DFT results

Q: What does r²SCAN give for a Zn atom (bonded to 4 O; to 3 O without the defect; 3.47 Å from the defect) at an O vacancy holding one H (charge -1; as H on metal; the missing O was bonded to 1 In, 1 Ga and 2 Zn; nearest metals Zn at 1.9 Å, Zn at 2.1 Å, In at 2.7 Å, Ga at 2.7 Å and Zn at 3.1 Å) in amorphous InGaZnO4 (remark: such values missed their lab check; a learned potential made the glass; metals trap two of the electrons, and in HSE06 such forms are almost never as stable as charge +1)?
A: The C_Q (e²qQ/h) of ⁶⁷Zn is 7.4 MHz and the electric field gradient asymmetry parameter is 0.75.